Simulation summary

Compound  Symmetry  Case  Functional  Remark  Result
AuCo2Te4  I4_1/amd, No. 141  point defect Se_Te, 1 in 16  r2SCAN meta-GGA  -  N(E) within ~0.4 eV of EF 0.346 states/eV per atom
Fe11MnPd2Pt2  Amm2, No. 38  neutral point defect Mn_Pd, 32-atom cell  GGA-PBEsol  doubtful  N(E) within ~0.4 eV of EF 1.202 states/eV per atom; spin polarisation near the Fermi level -27.20 %; total spin moment ms of the cell 61.18 Bohr magnetons; highest spin moment of any atom 3.231 Bohr magnetons
Hg2Zn3S3Te2  Cm  -  Stillinger-Weber (force field)  -  mean atomic volume 25.1 Å3/atom
GeS5Sr4  I4, No. 79  -  CAM-B3LYP  doubtful: the cell's symmetry or starting geometry may have kept it from a lower structure  computed width of the largest electronic gap close to EF 6.189 eV; computed energy separation between the highest filled and lowest empty states 6.189 eV